(001) intermetallic CrCuAl surface (space group P4/nmm), thickness t = 8.4 Å / HSE06 hybrid DFT (remark: doubtful: it includes the strain energy of another functional's geometry) / E_surf: 1.71 J m-2